First-principles data

According to HSE06 hybrid DFT, BaMg2P2O8 (P-3) (-1% biaxial strain in the (0001) plane) (remark: doubtful) has a hole mass (harmonic mean over directions) of 5.704 m_e.